- ordered InAl0.5Ga0.5O3 (space group Cm, No. 8): TASK electron effective mass 0.33 m0